First-principles data

PBE bands corrected to HSE06 with PBE electron-phonon scattering, in an energy-diffusion equation run on 20 µm of 3C-AlGaN2, doped to 4e15 cm⁻³ finished: electric field at α_n = 10⁴ cm⁻¹ = 3.75 MV/cm
PBE bands corrected to HSE06 with PBE electron-phonon scattering, in an energy-diffusion equation run on WZ-BP layer (thickness d = 20 µm, doping N = 2 × 10¹⁵ cm⁻³) finished: electric field at α_n = 10⁴ cm⁻¹ = 1.14 MV/cm